Calculated properties

Within GGA-PBEsol, perovskite BiSrO₃ (temperature: 300) is found to have a c-axis lattice thermal conductivity at 300 K (BTE, PBEsol) of 1.76 W/mK.
Bi₁₂SbO₂₀ in I23 was studied in r2SCAN meta-GGA, where its volume per atom equals 17 Å³/atom.
the Aurivillius-phase strontium bismuth niobate(311) surface in Cmc2₁ was studied in r2SCAN+rVV10, where its surface energy per unit area equals 1.1 J m⁻².
MgAl2GeN4 in Pmn21 (temperature: 300, bands: hse06, carriers: holes, doping: 19) was studied in phonons at Γ and the response to a field (r2SCAN), where its static dielectric constant used in AMSET equals 8.4 and its effective polar phonon energy equals 100 meV.
Within r2SCAN meta-GGA, Cu5Au6In in P2/m is found to have an E_form of -0.1 eV/atom.
α-bismuth triborate was studied in HSE06 hybrid DFT, where its magnetic moment equals 0.0 μB per atom.
NbVO4 in C2/m was studied in r2SCAN+U, where its largest atomic magnetic moment equals 1.52 μB, its magnetization equals 0.00 T and its magnetic energy difference ΔE = E_other − E_FM (lowest-energy other order) equals -3 meV per magnetic atom.
Within r2SCAN meta-GGA, the AlMn₆Si(112) surface in P4/mmm is found to have a work function Φ of 4.6 eV.
W2O3I4 in C2/m was studied in r2SCAN+rVV10 (remark: the magnetic order is undecided), where its largest atomic magnetic moment equals 0.10 μB, its magnetization equals 0.02 T, its absolute spin polarisation at the Fermi level equals 6 % and its magnetic energy difference ΔE = E_other − E_FM (lowest-energy other order) equals -6 meV per magnetic atom.
Within r2SCAN meta-GGA, In₅TlS₆ in P2₁/m is found to have a compression modulus of 37 GPa.
Within r2SCAN+rVV10, ZnNiBa₂ in Amm2 is found to have a magnetic moment of 0.0 μB per atom.
Within HSE06 hybrid DFT, Ga₂BaSiS₆ in P1 is found to have a theoretical band-gap energy of 3.8 eV. In experiments on Ga2BaSiS6 (trigonal, R3), the band gap is 3.75 eV.